Computed values

Formula  Space group  Case  Theory  Remark  Result
Na₂Pd₃O₄  Immm  +1% uniaxial strain parallel to [001]  PBEsol  -  computed electronic band gap 0.4 eV
Ba4CaTe5  I4/mmm  -  PBEsol+D3(BJ)  -  computed electronic band gap 1.4 eV
Al5InAs6  P-31m  -  PBEsol+D3(BJ)  -  formation energy from the elements -0.2 eV/atom
YSc2AlN4  Pmmm  -  RPA@r2SCAN  -  formation energy from the elements -1.7 eV/atom
Ba₃SSe₂  C2/c  -  r2SCAN  doubtful  average electron effective mass 0.43 m_0
CoAlSi  P2₁/m  -  MACE-MPA-0 (machine-learned potential)  -  volume 14 Å3/atom
Li₂Al₂Se₃Te  C2  -  PET-MAD-S 1.6 (machine-learned potential)  -  volume 25 Å3/atom
Hf₄ZnGeC₂  P6̄m2  -  r2SCAN  -  ρ 11.32 g/cm3; average nearest-neighbour interatomic distance 2.427 Å; lattice parameter a 3.279 Å; length of lattice vector c 13.81 Å; average Zn-site bond length (12 nearest neighbors) 3.113 Å
strontium dioxide  Cmcm  -  HSE06  -  computed electronic band gap 4.5 eV
barium zirconium selenide  Pm3̄m  -  PBEsol  -  volume 28 Å3/atom
MgScPt  I4mm  in the unit cell of MgScNi  r2SCAN  -  density of electronic states g(E) within roughly 0.2 eV on either side of the Fermi level 0.546 states/eV per atom; average Fermi velocity 5.362 10⁵ m/s; directionally averaged bare plasma frequency 5.396 eV; in-plane Drude plasma frequency 5.211 eV; c-axis Drude plasma frequency 5.750 eV; ρ0λ averaged over transport directions 10.95 10⁻¹⁶ Ω m²
Hf₃TaTi₆Ir₂  R3m  -  vdW-DF3-opt2  -  volume 17 Å3/atom
IrCoNi₂Si₂  P4mm  -  r2SCAN  -  volume 12 Å3/atom
InGaSbN  P4/nmm  -  PET-MAD-S 1.6 (machine-learned potential)  doubtful: it relaxed to a cell whose proportions differ from the given one's by over 8%  volume 20 Å3/atom
Y₂Pt₂Te  P6̄m2  in the unit cell of Y₂Ni₂Te  r2SCAN  doubtful: two programs disagree under PBEsol  directionally averaged bare plasma frequency 1.553 eV
HfTiMnCo  P4mm  -  PBEsol  -  single-crystal elastic constant C13 111.2 GPa; single-crystal elastic constant C33 342.4 GPa; single-crystal elastic constant C44 54.25 GPa; Hill-averaged Poisson ratio 0.327; aggregate compressional wave velocity VP 5.292 km s⁻¹; shear sound speed (polycrystalline) 2.683 km s⁻¹
Ag₈In  I4/mmm  -  PET-OMat-S (machine-learned potential)  -  bulk elastic modulus 86 GPa
Ag₅Au  Pmmm  -  PBEsol  -  volume 17 Å3/atom
SrCaSe₄  C2  -  OFR2  -  mixing enthalpy with respect to C2/c SrSe₂ and C2/c CaSe₂ 1.965 meV atom⁻¹
TiNb₂MoN₄  Pmm2  -  PET-OMAD-S (machine-learned potential)  -  lowest zone-centre optic mode frequency (negative when imaginary) 184.8 cm^-1
Ta₃Mo₂WB₆  C2  -  r2SCAN  -  formation energy from the elements -0.7 eV/atom
silver antimony disulfide  Pnma  -  BEEF-vdW  -  average electron effective mass 0.38 m_0
ScZn₃InO₆  R3m  at 8 gigapascals  r2SCAN  -  volume 12 Å3/atom
CoRh3O8  R-3m  -  HSE06+D3(BJ)  -  computed electronic band gap 0.0 eV